| Compound | Space group | System | Method | Remark | Result |
|---|---|---|---|---|---|
| C substituting for Si at the coincidence interface of Si-terminated CoSi2(111) with Ta-terminated WC-type TaN(0001) | - | most stable site, one solute atom per 0.86 nm², matched at 7:12 surface cells, rotated by 10.9°, TaN strained by -2.2% and -2.2% | DFT (r2SCAN) | an idealized interface, with no sites tried inside the TaN | shortest C–Co interatomic distance involving the solute 1.97 Å; shortest C–Si interatomic distance involving the solute 2.07 Å; shortest C–Ta interatomic distance involving the solute 2.08 Å; net Bader charge of the C solute -1.61 e; Voronoi volume V_V of solute C 10.6 Å3 |
| non-polar orthorhombic (Pbcn) HfO2 with Y on 6.25% of the cation sites and compensating vacancies on 1.56% of the O sites, with the dopants filling adjacent cation planes in turn, normal to the polar phase's b axis | - | unstrained Hf30Y2O63 supercell | DFT (r2SCAN) | not checked against measurements | relative energy with respect to the ferroelectric Pca2_1 phase 46.1 meV per formula unit |
| Cu(100) with Ir in a quarter of its top layer | - | - | r2SCAN+rVV10 | the added element's arrangement is assumed | workfunction 5.06 eV |
| cubic trivanadium silicide | - | - | rev-vdW-DF2 | - | nearest Si–V separation 2.615 Å; minimum V-V distance 2.339 Å |
| 4H-silicon carbide | - | Ag_Si, 4H, Si(h) site, neutral charge state, 3 unpaired electrons, defect concentration 1×10²⁰ cm⁻³, directionally averaged | PBEsol (partly with r2SCAN force constants) + T-matrix and Boltzmann transport | the same calculation in r2SCAN missed its lab check; leaves out scattering by the defect's spin or reorientation; from a small supercell, whose images affect the defect strongly | lattice contribution to thermal conductivity at 300 K including boundary scattering with L_b = 20 nm 24.4 W m-1 K-1; lattice contribution to thermal conductivity at 300 K including boundary scattering with L_b = 100 nm 51.3 W m-1 K-1; lattice contribution to thermal conductivity at 300 K including boundary scattering with L_b = 1000 nm 82.3 W m-1 K-1 |
| rutile germanium dioxide | P4_2/mnm | Ga_Ge, charge state -1, free-carrier scattering neglected, directionally averaged | HSE06 (partly with r2SCAN force constants) + T-matrix and Boltzmann transport | the same calculation in r2SCAN missed its lab check on dopants that give free carriers; the defect's scattering is probably a little low | critical defect density n_c for a 10% loss of lattice thermal conductivity (LTC) at 300 K 3e+20 per cm³ |
| aqueous Ga(OH)F(H2O)-OGa(OH)2(H2O) + H3PO4 reaction (Ga–O cleavage, Ga2O3 cluster model) | - | extra explicit waters: 3, etchant: 1 M, path: new group binds to the metal first | ωB97M-V/SMD//B3LYP-D4 | this method missed its lab check; includes the metal's uptake of water; the metal may hold too few waters; forms with a further bridge, which can be much lower, were left out | electronic energy change on forming the reactant complex from the isolated reactants -84.0 kJ/mol; ΔE_el(separated reactants → TS1, Ga–O formation + H transfer) -74.7 kJ/mol; electronic energy of the intermediate (bond intact, new non-water ligand on the metal) relative to separated reactants -136.5 kJ/mol; TS2 electronic energy (Ga-O bond breaks, vs. free reactants) -80.6 kJ/mol; electronic energy change from the isolated reactants to the product complex -95.5 kJ/mol |
| amorphous-state AlF3 | - | ligand transfer F* + Si(CH3)4 → CH3* + SiF(CH3)3, which hands CH3 to a top Al atom (originally bonded to 5 F), lateral cell area of 1.39 nm² | ωB97M-V//r2SCAN+rVV10 | not checked against measurements; one site of one small amorphous model | pre-reaction adsorption energy, negative for a bound state -0.68 eV; ΔE (separated reactants → separated products) 0.21 eV; reaction energy from the separated reactants to the adsorbed products, before desorption -0.15 eV; product desorption energy 0.37 eV |
| interstitial Cl in amorphous In-Ga-Zn-O with an In:Ga:Zn atomic ratio of 5:1:6 | - | mean over sites, Fermi level at the conduction band minimum, against ½Cl2 | HISS | a learned potential made the glass; not checked against measurements | E^f (q = -1) -1.00 eV |
| bare Pnma-NiSi(010) (shortest cell edge along b) | - | surface Si atom (bonded to 4 Ni and Si, and to C of the adsorbate; level with the adsorbate-free surface's top heavy atom) beside intact adsorbed acetic acid, coverage = 0.89/nm2 | PBEsol ΔSCF on r2SCAN+rVV10 geometries | its lab check passed, but had no case like this; the thin slab distorts; the surface is metastable, as it has a lower form; at best metastable, as a reacted form is lower | Si 2p3/2 core-electron binding energy (CEBE) from E_F on a scale anchored to one measured line 99.40 eV; Si 2p3/2 relative binding energy (substrate line set to zero) -0.37 eV |
| RuAl(110) slab with one As atom substituted at the Ru site 4.2 Å below its Al/Ru-terminated surface | - | - | BEEF-vdW on rescaled rev-vdW-DF2 geometries | the same calculation in rev-vdW-DF2 missed its lab check on pure metals | E_form(As_Ru) with respect to AsH3(g) − 3/2 H2(g) and solid Ru 0.66 eV |
| one Sb atom on free-standing single-layer 1H-MoS2 with a lone substitutional Nb on one Mo position | - | - | HSE06+rVV10 on r2SCAN+rVV10 geometries | the same calculation in r2SCAN+rVV10 missed its lab check | maximum binding energy over all sites, relative to the free atom (positive = bound) 1.59 eV; energy at the penetration transition state, referenced to the free atom 4.54 eV; energy at the most stable site relative to an adatom on the pristine sheet -1.29 eV; transition-state energy of through-layer migration, adatom on the pristine layer as reference 4.84 eV |
| EtOH adsorbed on GaN(0001), with OH on three in four of the top Ga atoms and H2O on the rest | - | 0.95 intact molecules per nm² | HSE06-D3//r2SCAN+rVV10 | not checked against measurements; the slab has an unscreened polarization field; the surface is metastable, as it has a lower form | E_ad (negative values indicate attraction to the surface) -0.77 eV |
| Cu2O(100) with 5.6 bridging OH per 100 Å² (model for the native oxide on copper) | - | reaction MoO2Br2 → MoO2Br* + Br* (with one of the surface's OH pulled off it and onto the Mo), lateral cell area: 1.43 nm² | r2SCAN+rVV10 | not checked against measurements | energy change of reaction from isolated reactants to adsorbed products -1.87 eV |
| rutile TiO2 with 3 Sn for Ti in 8 formula units | - | one quasi-random cell, stress-free, space group C2 | DFT-PBEsol | not checked against measurements; functionals give different space groups | min. optical phonon freq. at Γ (24 atoms/cell, no NAC) 56 cm⁻¹; highest optical phonon frequency at q = 0 (24-atom cell, no non-analytical correction) 770 cm⁻¹ |
| amorphous La2Si2O7 | - | reaction La-O + H2O → La-OH + H-O of one molecule with one La-O bond, at one 2.51 Å bond picked as typical, with the attacked La bonded to 7 O, and the leaving O to 1 Si and 2 La at angles of 97° and 136° to the bond | transition-state theory on r2SCAN+rVV10 | not checked against measurements; a learned potential made the glass; other bonds change too; no tunnelling or back reaction | lg A at 25 °C (prefactor A in s⁻¹, incl. ZPVE contribution) 12.6; lg A at 400 °C (prefactor A in s⁻¹, incl. ZPVE contribution) 13.2; lg A at 900 °C (prefactor A in s⁻¹, incl. ZPVE contribution) 13.5 |
| BAs (boron arsenide) | F-43m | perfect 0° (screw) dislocation, Burgers vector 1/2⟨110⟩, line along ⟨110⟩, core structure: glide set, reconstructed with a double period, dipole array with cores 17 Å apart | DFT (r2SCAN) | not checked against measurements | shortest B-As bond length at the dislocation core 1.99 Å; largest B–As bond distance in the core region 2.26 Å; length of the As-As bond in the dislocation core 2.76 Å; length of the B-B bond in the dislocation core 1.85 Å |
| Cr(CO)6 adsorbed on the bare (110) facet of Mo | - | 0.89 intact molecules per nm² | vdW-DF2 | the same calculation in r2SCAN+rVV10 missed its lab check | E_ad (negative values indicate attraction to the surface) -1.92 eV |
| amorphous phase of InGaZnO4 (270 K/ps quench) | - | In atom (bonded to 6 O; 3.95 Å from the defect) at interstitial H (charge -1; as a hydroxyl; nearest metals Ga at 2.5 Å, Ga at 2.6 Å, Zn at 2.6 Å, In at 2.7 Å and Ga at 2.8 Å) | HSE06 on r2SCAN geometries | such values missed their lab check, which had only other elements; a learned potential made the glass; it may ionize in a larger cell; metals trap two of the electrons, and in HSE06 such forms are almost never as stable as charge +1; includes a lasting rearrangement of the glass | C_Q (e²qQ/h) of ¹¹⁵In 195 MHz |
| initial intermediate in aqueous-phase Ge–Si bond breaking by OH⁻ in the GeH(SiH3)(OH)–SiH3 cluster model of SiGe | - | 3 further explicit waters, etchant at 1 mol/L, associative path; at this point: adduct | ωB97M-V/SMD//B3LYP-D4 | - | Wiberg bond index of the Ge–Si bond to the leaving group 0.96; IAO charge on the central Ge atom 0.50 e; q_IAO(leaving Si) 0.41 e |
| Y2AlGe3 | Pnma | r2SCAN structure, axes b < a < c | LAK + Boltzmann transport with a constant mean free path | the same calculation in r2SCAN missed its lab check; a component's sign depends on the scattering that is assumed; so anisotropic that a polycrystal's value can lie far from the mean | ordinary Hall coefficient for B ∥ a and ω_cτ ≪ 1 at 295 K (R_H < 0 for electrons) -7.15 ×10⁻¹⁰ m³/C; ordinary low-field Hall coefficient R_H for B ∥ b at 295 K (negative for electrons) -0.481 ×10⁻¹⁰ m³/C; normal Hall coefficient at 295 K in a weak magnetic field parallel to c (negative for n-type conduction) 6.27 ×10⁻¹⁰ m³/C; ordinary Hall coefficient R_0 in the weak-field limit at 295 K, averaged over directions (negative for electron-like carriers) -0.452 ×10⁻¹⁰ m³/C |
| gas-phase dissociative ionization e⁻ + EtPO3H2 → CH3CH2P(O)OH⁺ + OH + 2 e⁻ | - | parent molecule: ethylphosphonic acid | ωB97M-V//ωB97X-D3(BJ) | not checked against measurements | 0 K thermochemical threshold energy 12.40 eV |
| GaAs (gallium arsenide) | - | (V_Ga + H_i) complex, charge -1, spin 1/2, about Cs symmetry, nucleus: As with 4 Ga at 2.45 to 2.47 Å, 4.14 Å from the atom with the most spin, mean of 2 alike | PBEsol on HSE06 geometries | probably depends on the cell's size; rough, as it's sensitive to the k-mesh | ⁷⁵As nuclear quadrupole coupling constant -5.11 MHz |
| YTe3 (yttrium tritelluride) | Cmcm | r²SCAN geometry, a < c < b setting | DFT-PBEsol | without dispersion, so weakly bound layers or chains may lie too far apart | ballistic conductance per unit area across the (111) plane 0.412 ×10¹⁵ S/m² |
| amorphous In-Ga-Zn oxide (In:Ga:Zn = 10:1:1) | - | O atom (neighbours Ga at 1.86 Å (which has 4 O), In at 2.15 Å (6 O), In at 2.20 Å (6 O), In at 2.32 Å (7 O)), defect-free, quenched sample 1 | LAK ΔSCF on r2SCAN geometries | not checked against measurements; a learned potential made the glass | ΔBE(O 1s) relative to the O mean in the defect-free film -0.13 eV |
| β-Si3N4(0001) with NH2 and NH coverages of 6.0 and 6.0 nm⁻² | - | band of the wag of CH2 bonded to C and N (mixed with the umbrella of CH3 bonded to C; 2 modes per cell) at the reacting site after the step N-H* + Hf(NEtMe)4 → N-Hf(NEtMe)3* + HNEtMe, lateral cell size 1.5 nm² | r2SCAN+rVV10 | such values missed their lab check in r2SCAN+rVV10; the product may have lower forms | min. harmonic freq. in the band 1370 cm⁻¹; harmonic frequency ω of the band's highest-frequency mode 1385 cm⁻¹ |
| CH2CCH2 adsorbed on the Mo/N-terminated (001) surface of β-Mo2N | - | - | rev-vdW-DF2 | this method missed its lab check on binding energies | harmonic-oscillator adsorption free energy at 10 Pa, 200 °C -1.66 eV; harmonic-oscillator adsorption free energy at 10 Pa, 300 °C -1.38 eV; harmonic-oscillator adsorption free energy at 10 Pa, 400 °C -1.11 eV |
| free-standing (011) slab of polar orthorhombic (Pca21) HfO2 with 8 cation layers | - | c-axis polarization, NH-for-O substitution on both sides of the slab (3 per side, cell area 37 Å²) | HSE06 on r2SCAN+rVV10 geometries | not checked against measurements; sensitive to the arrangement of H; the k-mesh can miss a band edge | bulk-referenced electron affinity (positive polarization face) -0.65 eV; electron affinity E_vac − E_C (bulk E_C, surface with negative bound polarization charge) 0.73 eV |
| amorphous In-Ga-O with In:Ga = 1:2 | - | Ga atom (bonded to 4 O; 2.71 Å from the defect) at interstitial H (charge +1; as a hydroxyl; nearest metals Ga at 2.4 Å, Ga at 2.4 Å, Ga at 2.7 Å, Ga at 2.8 Å and Ga at 3.0 Å) | LAK on r2SCAN geometries | such values missed their lab check; a learned potential made the glass; includes a lasting rearrangement of the glass | ⁷¹Ga QCC (C_Q) -12.2 MHz |
| SiH3(NMe2) adsorbed on amorphous SiO2 with 4.1 OH per nm² | - | 0.69 intact molecules per nm² | RPBE-D3//r2SCAN+rVV10 | the same calculation in r2SCAN+rVV10 missed its lab check; one small patch, and a learned potential made the glass; the surface is metastable, as it has a lower form | E_ad (negative values indicate attraction to the surface) -0.86 eV |
| coincidence interface of B20 CoSi(001) with bcc Ta(110) | - | heterointerface cell of 6:15 surface cells at 1°, Ta lattice strained to fit by 2.7% and -3.2% | DFT (r2SCAN) | an idealized interface; the interface was relaxed in a higher electronic state | closest approach of Co and Ta atoms across the interface 2.35 Å; closest approach of Si and Ta atoms across the interface 2.47 Å |
| gas-phase reaction IF5 → IF4 + F | - | - | a collision-limit estimate on ωB97M(2)//PBE0-D3(BJ) | not checked against measurements | upper limit of log10 k∞ (k∞ in s⁻¹) at 200 °C -23.7; upper limit of log10 k∞ (k∞ in s⁻¹) at 300 °C -16.4; upper limit of log10 k∞ (k∞ in s⁻¹) at 400 °C -11.3 |